Calculated properties

1. beta-gallium sesquioxide, interstitial hydrogen diffusion, path: the lowest for long-range travel along one line, charge +1: r2SCAN (remark: not checked against measurements) migration energy Em at ΔV/V0 = -1.5% (hydrostatic) 0.300 eV, migration energy Em at ΔV/V0 = +1.5% (hydrostatic) 0.388 eV, hopping barrier for (001) biaxial strain of -2% 0.336 eV, hopping barrier for (001) biaxial strain of +2% 0.400 eV, Em under [100] uniaxial stress at -1% strain 0.338 eV, Em under [100] uniaxial stress at +1% strain 0.353 eV
2. ZB gallium monoarsenide, interstitial silicon diffusion, path: the lowest for long-range travel, charge +2: r2SCAN (remark: this method missed its lab check) migration energy Em at ΔV/V0 = -1.5% (hydrostatic) 1.037 eV, migration energy Em at ΔV/V0 = +1.5% (hydrostatic) 0.974 eV, lowest migration barrier over all orientations under -2% biaxial strain in the (001) plane 0.968 eV, lowest migration barrier over all orientations under +2% biaxial strain in the (001) plane 0.910 eV, migration energy at -1% strain under uniaxial stress along [110], most favorable orientation 0.952 eV, migration energy at +1% strain under uniaxial stress along [110], most favorable orientation 0.910 eV